compound & symmetry & case & functional & result & observed \\
\hline
c-Si & - & at p = 3 GPa & PBE & bulk modulus 102 GPa & Si (Fd-3m) at ambient pressure: bulk modulus 99 GPa (experimental reference value) \\
NbScO4 & #31 & uniaxial ε_[001] = -3%, ε_⊥ = 0 & PET-OMat-S (machine-learned potential) & energy relative to the unstrained cell 8.578 meV/atom; uniaxial stress, positive in tension -7.858 GPa & - \\
Eu12Co6In & Im-3 & - & PBE+U & lattice constant a 10.52 Å & - \\
MoTiN2 & #164 & (0001) biaxial strain, ε = +0.5% & PET-OMat-S (machine-learned potential) & volume 10.0 Å³/atom & - \\